W₂CuLaO₈ [P1̄]
functional: DFT-r2SCAN
electronic part of the relative permittivity at the r²SCAN level: 4.68

NbSn₁₆Ca₇O₃₂ [Cm]
functional: DFT-r2SCAN
E_form: -2.02 eV/atom

Hf₃BN₂ [Immm], Nᵢ
functional: DFT-r2SCAN
binding energy of a single interstitial N atom: -0.87 eV
relaxation volume Ω_rel of an interstitial nitrogen atom: 6.0 Å^3
total magnetic moment of the cell with one extra N atom relative to the pristine cell: 0.00 μ_B

InMg₂AgS₄ [Cm]
functional: G0W0 with spin-orbit coupling
calculated energy band gap: 2.00 eV